First-principles data

Q: What does r²SCAN+rVV10 give for tetragonal Cs₂WOBr₅ [I4mm, tetragonal] (remark: doubtful: a missing or small moment may come from starting with too little spin, or none)?
A: The N(E) within ~0.2 eV of EF is 0.463 states/eV per atom.

Q: What does B3LYP give for monoclinic ordered GeSe₀.₅Te₀.₅ [Cm, monoclinic]?
A: The threshold energy for strong absorption (10 per micrometer) is 1.974 eV, the reflectance (589 nm) is 42.84 %, the real part of the complex refractive index at 589 nm is 4.698, the extinction coefficient at 589 nm is 0.639, the real part of the complex refractive index at 193 nm is 1.471 and the extinction coefficient at 193 nm is 2.800.